Calculated properties

a mean-field microkinetic model on optB88-vdW//rev-vdW-DF2 (worse than guessing on published processes) predicts that Ir thermal ALD (CpIr(C2H4)2/purge/O2/purge) on Ir(211) (doses: 10 Pa for 2 s then 100 Pa for 10 s, with 5 s purges) (remark: this model missed its lab check; every site acts as a step edge in the model; the precursor already loosens a ligand as it lands; the model has no sink for the precursor's carbon, so any that stays limits growth; crowding rests on a rough rule; self-limited growth; the outcome rests on a by-product's vapour pressure, which is very unsure) has a net areal density of Ir atoms added per cycle at 400 °C of 6.2 atoms/nm².
rev-vdW-DF2//r²SCAN+rVV10 gives the etch step I(g) → I (on its neighbour Si and a further Si), with the surface's Si-Si parted (the first reaction of I• near the Si-Si back bond of (*Si)2(*SiH)SiI) on Si(100) 2×1 with both atoms of every dimer bearing one H (A = 1.18 nm² per surface cell) (remark: r2SCAN+rVV10 missed its lab check on barriers; a barrierless path may exist; a lower path may exist; another bond may react more easily; semilocal DFT tends to lower or remove radicals' barriers; the gas has taken charge in one state, which semilocal DFT tends to put too low; the saddle may be that of another motion) an activation barrier relative to the adsorbed state of 0.36 eV.
HISS + one-dimensional multiphonon theory with HSE06 coupling gives Ag_i in alpha-aluminum oxide (μ_tot(q = +2) = 1 μB, μ_tot(q = +1) = 0 μB) (remark: the same atoms are lower as another defect; from an extrapolated curve; other routes probably dominate; depends on where the coupling is taken; such values missed their lab check badly, and real capture can be far faster) a direct non-radiative multiphonon capture cross-section for holes at 300 K, defect initially in charge state +1 of 3.1e-23 cm².
LAK on r²SCAN geometries predicts that an O atom (bonded to 2 In and 2 Zn; 3.75 Å from the defect) at an O vacancy with one H 2.6 Å away (charge -1; as H on metal; the missing O was bonded to 3 In; the metals nearest to the vacant site are In at 1.7 Å, In at 1.8 Å, In at 2.3 Å, In at 3.1 Å and Ga at 3.4 Å) in amorphous mixed oxide of indium, gallium and zinc in the atomic proportions 2:1:1 (remark: such values missed their lab check; a learned potential made the glass; it may ionize in a larger cell; metals trap two of the electrons, and in HSE06 such forms are almost never as stable as charge +1) has a C_Q(¹⁷O) of 0.93 MHz.
LAK on r²SCAN geometries predicts that an O atom (bonded to 1 In and 2 Ga; 3.67 Å from the defect) at an O vacancy holding one H (charge +1; as H on metal; the missing O was bonded to 1 In and 2 Ga; nearest metals Ga at 1.6 Å, In at 2.3 Å, Ga at 2.7 Å, Ga at 2.9 Å and Ga at 3.2 Å) in amorphous In-Ga oxide (In:Ga = 1:5) (remark: such values missed their lab check; a learned potential made the glass; includes a lasting rearrangement of the glass) has a C_Q(¹⁷O) of 6.33 MHz.
rev-vdW-DF2 with HSE06 band edges gives Br_O in orthorhombic PZO (on 4f with 2 zirconium neighbours averaging 2.05 Å, atoms exchanged with the pure elements) (remark: a lower state may be missing; not converged with the cell's size; not checked against measurements) a formation energy (E_F = E_g/2) of 3.44 eV and an energetically most favorable charge state, Fermi level halfway between VBM and CBM of 1 e.
DFT-r2SCAN gives La on Zr's site next to interstitial F in monoclinic ZrO2 (space group P21/c) (charge -2) (remark: such values missed their lab check) an initial-state O 1s core-level shift (CLS, binding-energy scale) from pristine bulk for one atom in the shell 3.0 Å from the defect center, higher in value of the shell's 2 site classes of -0.21 eV, an initial-state O 1s core-level binding energy shift relative to the pristine crystal for an atom 3.1 Å from the defect center of -0.54 eV, an initial-state O 1s core-level binding energy shift relative to the pristine crystal for an atom 3.3 Å from the defect center of -0.38 eV, an initial-state O 1s core-level binding energy shift relative to the pristine crystal for an atom 3.4 Å from the defect center of -0.45 eV, an O 1s binding energy shift from the defect-free crystal in the initial-state approximation, for one atom 3.6 Å from the defect centre (lower value of 2 site types at this distance) of -0.56 eV and an initial-state O 1s core-level shift (CLS, binding-energy scale) from pristine bulk for one atom in the shell 3.6 Å from the defect center, higher in value of the shell's 2 site classes of -0.49 eV.
LAK ΔSCF on r²SCAN geometries predicts that a Mo atom (bonded to 1 F at 2.14 Å, 1 O at 2.22 Å and 8 Mo at 2.65 to 3.17 Å; bonded to the added F; in the electrode's outer plane) at interstitial F (1.7 Å into the amorphous SiO2 from the electrode's outer plane) in a stack of amorphous SiO2 between Mo(110) electrodes with 1.8 more O per nm² (remark: atoms' shifts narrowly missed their lab check; one small model of the interface; the stack has a lower, rebuilt form) has a Mo 3d5/2 XPS peak position in binding energy (E_F = 0, calibrated to one measured peak) of 228.26 eV and an E_B(Mo 3d) − mean E_B(Mo 3d, defect-free electrode interior) of 0.14 eV.
PBEsol on rescaled r²SCAN geometries predicts that a single N atom inserted into amorphous W64B20N16 (in one cell, at the highest saddle of the easiest endless path, with nearby atoms B 1.47, B 1.48, W 2.13, W 2.14, W 2.31 Å away, without zero-point energy) (remark: not checked against measurements; exchange with the host's own atoms wasn't searched, and may be easier; for H in metallic glasses such barriers are mostly above the measured ones; a learned potential made the glass) has an activation energy of permeability (per atom, from N2 gas) of 1.13 eV and a diffusivity activation energy (E_a) of 2.21 eV.
DFT (LDA) predicts that antipolar orthorhombic (Pbca) Hf0.5Zr0.5O2 (clamped to the polar phase's (101) plane at -3% biaxial strain, in its own lowest orientation, one quasi-random Hf16Zr16O64 cell) (remark: not checked against measurements) has a shortest cell edge in the pseudocubic setting of 4.847 angstrom, an intermediate pseudocubic lattice constant of 4.996 angstrom and a longest cell edge in the pseudocubic setting of 5.189 angstrom.
DFT-HSE06 gives the Ga_Al defect near the Al2O3-on-Al0.25Ga0.75N(0001) interface (interface 1, Al0.25Ga0.75N (0001) (Ga face)/amorphous Al2O3, d = 4.8 Å into the Al2O3, site bonded to 4 O atoms) (remark: one site in one model) a total spin magnetic moment (q = 0) of 0.00 Bohr magnetons, a nearest-neighbour distance of the Ga atom (Ga–O), q = 0 of 1.812 angstrom and an IAO-based partial atomic charge on Ga at total charge 0 of 1.19 e.
DFT-HSE06 gives the (Al_Hf + Ti_Hf) complex in ordered Hf0.5Zr0.5O2 (space group #7) (polar orthorhombic phase, Hf and Zr in alternate (001) planes, charge -2, spin 1/2, about C1 symmetry, nucleus: Hf with 7 O at 2.01 to 2.32 Å, 3.77 Å from the atom with the most spin) a net spin within the atom's Voronoi cell of 0.002 electrons and an integrated d spin density inside the atomic PAW sphere of 0.002 electrons.